Crystal, Space group, Case, Theory, Volume [Å³ per atom]
In3GaAs4, I4/mmm, at 1.5 GPa, PBEsol, 21.3
Cd2Zn3Te5, I-4m2, -, PET-OMat-S (machine-learned potential), 32.1